First-principles data

F-terminated TiN(111) (a full F monolayer on the sites of the next N layer), reaction F* + H2 → H* + HF, A = 0.93 nm², P = 10 Pa; transition-state theory on optB88-vdW//r2SCAN+rVV10 (remark: r2SCAN+rVV10 missed its lab check on barriers); Arrhenius activation energy at 250 °C, relative to the adsorbed state: 1.92 eV; log10 of the first-order rate constant for reaction of the adsorbed species, in s⁻¹, at 250 °C: -9.6; log10 of the backward rate constant (s⁻¹) at 250 °C: 12.8; log10 of the reactive uptake coefficient at 250 °C: -21.2
wurtzite aluminum nitride, V_N defect, charge +2, spin 1/2, about C3v symmetry, nucleus: Al with 4 N at 1.88 to 1.89 Å, 3.14 Å from the atom with the most spin; r2SCAN on HSE06 geometries (remark: the isotropic part lacks core polarization); isotropic component of the aluminum-27 hyperfine interaction: 10.2 MHz; b(²⁷Al) = (A∥ − A_iso)/2: 0.31 MHz
the aqueous cleavage of the Si-O bond of SiF3-OSi(CH3)3 (a cluster model of a silylated oxide or low-k film) by water, 3 further explicit waters, in pure water, associative path; PBE0-D3(BJ)/SMD//B3LYP-D4 (remark: this method missed its lab check); relative Gibbs energy of the pre-reactive complex (25 °C, separated reactants as zero): 25.8 kJ/mol; Gibbs energy of the first transition state relative to the separated reactants (2 Si-O bonds form, 25 °C): 76.2 kJ/mol; free energy of intermediate 1 (adduct) at 25 °C with respect to the separated reactants: 37.9 kJ/mol; G(TS2) − G(separated reactants) for Si–O bond breaking with H transfer at 25 °C: 49.9 kJ/mol; ΔG of the second intermediate vs. separated reactants (adduct, 25 °C): 26.5 kJ/mol; G_rel of the 3rd TS (H transfer, T = 25 °C, zero at separated reactants): 28.8 kJ/mol
gas-phase dissociative ionization e⁻ + SiEt2Cl → SiEtCl⁺ + C2H5 + 2 e⁻; PBE0-D3(BJ)//ωB97X-D3(BJ) (remark: not checked against measurements); 0 K thermochemical threshold energy: 10.54 eV
InNi₂Y₂ (No. 127), cell and coordinates from the r²SCAN meta-GGA; r2SCAN + spin-orbit coupling; ρλ along the a axis at constant λ: 18.1 ×10⁻¹⁶ Ω m²; c-axis ρ₀λ figure of merit in the constant-mean-free-path approximation: 12.6 ×10⁻¹⁶ Ω m²; resistivity scaling figure of merit ρλ (constant-λ approximation, from orientation-averaged σ): 15.8 ×10⁻¹⁶ Ω m²
clean Si₀.₅Ge₀.₅(100)-p(2×2) with buckled dimers, SiH4 adsorbed, in-plane cell area 1.22 nm²; transition-state theory on r2SCAN+rVV10 (remark: not checked against measurements; one random arrangement of the alloy); molecular desorption activation energy from the local Arrhenius slope at 250 °C: 0.35 eV; log10 of the desorption prefactor of the molecularly adsorbed species in s⁻¹ at 250 °C: 14.8; log10[k_des,mol (s⁻¹)] at 150 °C: 10.6; log10[k_des,mol (s⁻¹)] at 250 °C: 11.4; log10[k_des,mol (s⁻¹)] at 350 °C: 11.9; log10[k_des,mol (s⁻¹)] at 450 °C: 12.3
first intermediate in the aqueous cleavage of the Si-O bond of Si(OSiH3)2(OH)-OSiH3 (a cluster model of SiO2) by HF with acetic acid, 3 further explicit waters, etchant at 1 mol/L, its parts already together, associative path; at this point: adduct; B3LYP-D4/C-PCM; r(Si–O_leaving): 1.788 angstrom; interatomic distance between Si and F in the new bond: 1.751 angstrom; angle between the newly formed bond and the leaving-group bond: 178 deg
dissociation of Al(acac)I2* into AlI₂* and acac* on Al/Co-terminated CoAl(110), acac: acetylacetonate; harmonic transition-state theory on RPBE//rev-vdW-DF2 (remark: the program warned about an electronic state; the barrier may be far too high, as the path may not begin at the reactant's lowest pose); log10 of the reaction probability per gas-surface collision at 300 °C: -12.7